First-principles data

Crystal, Case, Theory, Remark, "Hf 4f7/2 binding energy (referenced to the vacuum level of the adsorbate-free surface, calibrated to one measured line) [eV]"
clean m-HfO2(001), "surface Hf atom (bonded to 4 O, and to 2 Cl of the adsorbate; 0.8 Å below the adsorbate-free surface's top heavy atom) beside intact adsorbed HfCl4, adsorbate coverage of 0.95 per nm²", r2SCAN ΔSCF on r2SCAN+rVV10 geometries, "its lab check passed, but had no case like this; the surface is metastable, as it has a lower form; partly dissociated, with a bond stretched by over 18%; its calibration, in a metal, may not carry over; a bond of the surface opens; less sure for a transition metal in a compound", 22.41
amorphous SiO2 bearing 4.1 OH groups per square nanometer, "Hf atom (bonded to 4 O, and to O of the surface) of intact adsorbed Hf(OEt)4, adsorbate coverage of 0.34 per nm²", r2SCAN ΔSCF on r2SCAN+rVV10 geometries, "its lab check passed, but had no case like this; one small patch, and a learned potential made the glass; the surface is metastable, as it has a lower form; its calibration, in a metal, may not carry over; at best metastable, as a reacted form is lower; less sure for a transition metal in a compound", 21.71